[r²SCAN+rVV10] α-cristobalite SiO2(101) with a single-silanol density of 4.9 nm⁻², band of the bend of OH bonded to Si (mixed with the Si-O stretch of OH bonded to Si; motion of the slab's own bonds; 2 modes per cell) at the reacting site before the step O-HfI3* + H → O-HfI2* + HI (earlier: HfI4 binds at O-H and loses I as HI), simulation cell of 1.6 nm² (remark: not checked against measurements; less sure, as it couples to atoms that were held): infrared intensity per cell for polarization perpendicular to the surface = 69 km/mol